DFT results

At the GGA-PBEsol level, Ga substituting for Zn (site 3 of 3) in MgCd2Zn3Te6 (space group Pm) (1 in 12) shows a substitutional energy of 0.82 eV.
According to HSE, K substituting for Cs in CsBF4 (space group Pnma) (1 in 4) has a calculated widest gap in the density of states around E<sub>F</sub> of 10.09 eV and a calculated electronic gap between occupied and empty levels of 10.09 eV.
According to HSE, a neutral K antisite on the Rb site in Rb-K-Mg-Bi compound RbKMg<sub>2</sub>Bi<sub>2</sub> (space group P4mm, no. 99) (24-atom supercell, referenced to the pure elements) (remark: doubtful: it includes the strain energy of another functional's geometry) has a defect formation energy of -0.04 eV.
At the HISS level, the (010) surface of BeZn<sub>3</sub>SeTe<sub>3</sub> (space group Cm, no. 8) (t<sub>film</sub> = 6.2 Å) shows a calculated minimum direct band gap of 3.226 eV.
At the r²SCAN level, MnZn6Ga6 (space group C2/m) shows a cell volume per atom of 15.8 A^3/atom.
At the LDA level, the neutral S vacancy in SnGe<sub>2</sub>STe<sub>2</sub> (space group P3m1, no. 156) (24-atom supercell, referenced to the pure elements) (remark: doubtful: it includes the strain energy of another functional's geometry) shows a defect formation energy of 2.94 eV.
According to PET-OMat-S (machine-learned potential), Ge substituting for Se in tetradymite-type Sb2SeTe2 (space group R-3m) (1 in 7) (remark: doubtful: it includes the strain energy of another functional's geometry) has a substitutional energy of 1.71 eV.
According to HSE, Sn<sub>2</sub>Ag<sub>3</sub>AuIn<sub>2</sub>Bi<sub>2</sub> (space group P3m1, no. 156) has a mean density of states in a window of roughly ±0.4 eV centred on E<sub>F</sub> of 0.335 states/eV per atom.
According to r²SCAN, the (100) surface of HgTlCl (mercury thallium chloride) (space group P4/nmm, no. 129) (t<sub>film</sub> = 4.4 Å) has a γ<sub>surf</sub> of 0.17 J m-2.
At the GGA-PBEsol level, the (100) surface of Ag2CdSiTe4 (space group I-42m) (6.3 Å film) shows an EA of 3.66 eV.
According to PET-OMat-S+D3(BJ) (machine-learned potential), the (110) surface of In<sub>2</sub>PBi (space group I-42d, no. 122) (t<sub>film</sub> = 6.7 Å) has a γ<sub>surf</sub> of 0.57 J m-2.
At the HSE06+D3(BJ) level, a 2D form of CuAs<sub>2</sub>Se (space group P3m1, no. 156) (1-layer) (remark: doubtful) shows a WF of 4.42 eV.
According to GGA-PBEsol, CaHgAs (calcium mercury arsenide) (space group C2/m, no. 12) has a calculated band gap of 0.15 eV.
At the PET-OMAD-S (machine-learned potential) level, Ga-site Zn in Sc-Ga-Al compound ScGaAl (space group P-6m2, no. 187) (1-in-12 replacement) shows a substitutional energy of 0.20 eV.
According to HSEsol, the (110) surface of La3IrAu (space group Cmcm) (11.9 Å film) (remark: doubtful: it includes the strain energy of another functional's geometry) has a γ<sub>surf</sub> of 0.99 J m-2.
At the GGA-PBEsol level, Si<sub>5</sub>C (space group Cm, no. 8) shows a mean density of states in a window of roughly ±0.4 eV centred on E<sub>F</sub> of 0.091 states/eV per atom.